Calculated properties

Q: What does SevenNet-l3i5 (machine-learned potential) give for Pt₂Mo₃Nb₃ (R32, No. 155)?
A: The arithmetic mean of the Voigt and Reuss shear moduli is 67.54 GPa, the polycrystalline Young's modulus (Hill) is 184.6 GPa, the stiffness matrix element C11 is 314.8 GPa, the stiffness matrix element C12 is 173.9 GPa, the stiffness matrix element C13 is 200.5 GPa and the stiffness matrix element C33 is 291.2 GPa.

Task: estimate the PBEsol result for AgAuSe₄ (P2/c, No. 13).
Answer: arithmetic mean of the Voigt and Reuss shear moduli 21.68 GPa, polycrystalline Young's modulus (Hill) 55.55 GPa, ν (Hill average) 0.281, longitudinal wave speed cL in a polycrystal 3.033 km s⁻¹, S-wave velocity of the polycrystalline material 1.673 km s⁻¹ and θD from the mean sound velocity 197.6 K

Task: estimate the PET-OMat-S (machine-learned potential) result for NbTiCAs (P-6m2, No. 187).
Answer: arithmetic mean of the Voigt and Reuss shear moduli 111.2 GPa, polycrystalline Young's modulus (Hill) 277.0 GPa, stiffness matrix element C11 295.8 GPa, stiffness matrix element C12 102.3 GPa, stiffness matrix element C13 137.0 GPa and stiffness matrix element C33 289.9 GPa

Q: What does MACE-MPA-0 (machine-learned potential) give for SnGaNaO₄ (I-4, No. 82)?
A: The arithmetic mean of the Voigt and Reuss shear moduli is 20.64 GPa, the polycrystalline Young's modulus (Hill) is 53.42 GPa, the stiffness matrix element C11 is 76.42 GPa, the stiffness matrix element C12 is 26.66 GPa, the stiffness matrix element C13 is 34.97 GPa and the stiffness matrix element C33 is 49.25 GPa.

Q: What does MACE-MPA-0 (machine-learned potential) give for Cu₇Co (Fmmm, No. 69)?
A: The arithmetic mean of the Voigt and Reuss shear moduli is 51.15 GPa, the polycrystalline Young's modulus (Hill) is 136.2 GPa, the Γ-point frequency of the computational cell's topmost phonon branch is 241.7 1/cm, the ν (Hill average) is 0.331, the longitudinal wave speed cL in a polycrystal is 4.807 km s⁻¹ and the S-wave velocity of the polycrystalline material is 2.414 km s⁻¹.

Q: What does Stillinger-Weber (force field) give for Hg₇S₃Te₄ (Imm2, No. 44)?
A: The arithmetic mean of the Voigt and Reuss shear moduli is 16.52 GPa, the polycrystalline Young's modulus (Hill) is 44.69 GPa, the ν (Hill average) is 0.353, the longitudinal wave speed cL in a polycrystal is 3.006 km s⁻¹, the S-wave velocity of the polycrystalline material is 1.433 km s⁻¹ and the θD from the mean sound velocity is 155.1 K.

Q: What does PET-OMAD-S+D3(BJ) (machine-learned potential) give for InGa3Al2Sb6 (C222)?
A: The arithmetic mean of the Voigt and Reuss shear moduli is 25.82 GPa, the polycrystalline Young's modulus (Hill) is 66.47 GPa, the ν (Hill average) is 0.287, the HV (empirical estimate) is 3.899 GPa, the longitudinal wave speed cL in a polycrystal is 4.017 km s⁻¹ and the S-wave velocity of the polycrystalline material is 2.196 km s⁻¹.

Task: estimate the PET-OMat-S (machine-learned potential) result for CuLiSc₄ (Cmmm, No. 65).
Answer: arithmetic mean of the Voigt and Reuss shear moduli 26.58 GPa, polycrystalline Young's modulus (Hill) 68.46 GPa, ν (Hill average) 0.288, longitudinal wave speed cL in a polycrystal 5.136 km s⁻¹, S-wave velocity of the polycrystalline material 2.804 km s⁻¹ and θD from the mean sound velocity 340.2 K

Q: What does PET-OMAD-S (machine-learned potential) give for ScHfTi4 (P-6)?
A: The arithmetic mean of the Voigt and Reuss shear moduli is 42.80 GPa, the polycrystalline Young's modulus (Hill) is 110.8 GPa, the Γ-point frequency of the computational cell's topmost phonon branch is 251.3 1/cm, the ν (Hill average) is 0.295, the longitudinal wave speed cL in a polycrystal is 4.869 km s⁻¹ and the S-wave velocity of the polycrystalline material is 2.627 km s⁻¹.

Task: estimate the PET-OMat-S (machine-learned potential) result for SrCuNiP2 (I-4m2).
Answer: arithmetic mean of the Voigt and Reuss shear moduli 60.00 GPa, polycrystalline Young's modulus (Hill) 147.7 GPa, stiffness matrix element C11 178.2 GPa, stiffness matrix element C12 48.84 GPa, stiffness matrix element C13 59.27 GPa and stiffness matrix element C33 135.2 GPa

Task: estimate the PET-OMat-S (machine-learned potential) result for SrHfNiAs2 (I-4m2).
Answer: arithmetic mean of the Voigt and Reuss shear moduli 23.48 GPa, polycrystalline Young's modulus (Hill) 62.88 GPa, stiffness matrix element C11 114.8 GPa, stiffness matrix element C12 50.00 GPa, stiffness matrix element C13 46.08 GPa and stiffness matrix element C33 81.18 GPa

Task: estimate the PET-MAD-S 1.6 (machine-learned potential) result for RuYGe₃ (I4mm, No. 107).
Answer: arithmetic mean of the Voigt and Reuss shear moduli 31.74 GPa, polycrystalline Young's modulus (Hill) 86.13 GPa, stiffness matrix element C11 123.6 GPa, stiffness matrix element C12 93.53 GPa, stiffness matrix element C13 71.73 GPa and stiffness matrix element C33 186.2 GPa

Q: What does PBEsol give for SnZrRaBaO₆ (F-43m, No. 216)?
A: The arithmetic mean of the Voigt and Reuss shear moduli is 94.41 GPa, the polycrystalline Young's modulus (Hill) is 236.0 GPa, the Γ-point frequency of the computational cell's topmost phonon branch is 750.3 1/cm, the ΔE_mix vs. Fm-3m Ra₂ZrSnO₆ and Fm-3m Ba₂ZrSnO₆ is 1.523 meV per atom, the ν (Hill average) is 0.250 and the longitudinal wave speed cL in a polycrystal is 6.082 km s⁻¹.

Task: estimate the SevenNet-l3i5 (machine-learned potential) result for Cu₄NiPd (P4/mmm, No. 123).
Answer: arithmetic mean of the Voigt and Reuss shear moduli 40.20 GPa, polycrystalline Young's modulus (Hill) 111.2 GPa, stiffness matrix element C11 246.2 GPa, stiffness matrix element C12 121.1 GPa, stiffness matrix element C13 158.5 GPa and stiffness matrix element C33 151.4 GPa

Task: estimate the MACE-MPA-0 (machine-learned potential) result for Au5SiSb (P4/mmm).
Answer: arithmetic mean of the Voigt and Reuss shear moduli 11.86 GPa, polycrystalline Young's modulus (Hill) 34.24 GPa, stiffness matrix element C11 119.6 GPa, stiffness matrix element C12 93.18 GPa, stiffness matrix element C13 93.17 GPa and stiffness matrix element C33 120.0 GPa

Task: estimate the optB88-vdW result for KGeO6I (P312).
Answer: arithmetic mean of the Voigt and Reuss shear moduli 30.40 GPa, polycrystalline Young's modulus (Hill) 77.51 GPa, stiffness matrix element C11 168.7 GPa, stiffness matrix element C12 77.16 GPa and stiffness matrix element C13 24.53 GPa